| Formula | Theory | Remark | Formation energy relative to Hf(s), HI(g), NH3(g) and H2(g) [eV] |
|---|---|---|---|
| adsorbed Hf(HI)NI2 on Hf/N-terminated HfN(100) | RPBE//rev-vdW-DF2 | the same calculation in rev-vdW-DF2 missed its lab check | -4.09 |